- As1 F6 Li1 in Fm3̄m: r2SCAN+D3(BJ)-ATM lowest zone-center optical phonon frequency (negative if imaginary) -64.81 cm-1, ε∞ (isotropic average) 1.862, orientationally averaged refractive index in the long-wavelength limit 1.365, signed birefringence (nε − nω) 0.000
- Cr1 Ni2 in P6₃/mmc: SevenNet-l3i5 (machine-learned potential) lowest zone-center optical phonon frequency (negative if imaginary) 64.29 cm-1
- ordered GaP₀.₂As₀.₈ in I4̄m2: r²SCAN lowest zone-center optical phonon frequency (negative if imaginary) 65.00 cm-1
- Pb3 Sn2 Te6 Zn1 in C2/m: PET-OMAD-S (machine-learned potential) lowest zone-center optical phonon frequency (negative if imaginary) -33.33 cm-1
- Ti1 W1 in P4/nmm: SG4 lowest zone-center optical phonon frequency (negative if imaginary) 127.5 cm-1
- Mo2Sn3Si in Fmm2: PBEsol lowest zone-center optical phonon frequency (negative if imaginary) 110.1 cm-1
- B1 VC, under +3.38% shear between [110] and [001]: PET-OMat-S (machine-learned potential) lowest zone-center optical phonon frequency (negative if imaginary) 555.2 cm-1
- LiCu2AsS4 in I-42m: SevenNet-0 (machine-learned potential) lowest zone-center optical phonon frequency (negative if imaginary) 65.19 cm-1